crystal & space group & theory & compression modulus [GPa] \\
\hline
MgCdZn4S6 & Pmm2 & PET-OMat-S+D3(BJ) (machine-learned potential) & 70 \\
TiPdNiGa & F-43m & DFT (r2SCAN) & 177 \\
Hf2N2Se & P63/mmc & DFT-PBEsol & 173 \\
NbCu$_3$Se$_3$Te & R3m & DFT-PBEsol & 40 \\
Bi$_4$Al$_3$In & Cm & PET-OMAD-S (machine-learned potential) & 36 \\
AlPtHfLi & F$\bar{4}$3m & DFT-PBEsol & 146 \\
Y$_3$SbTe$_2$ & Immm & DFT-PBEsol & 67 \\
Ag2MgGeS2Te2 & Fmm2 & DFT-PBEsol & 51 \\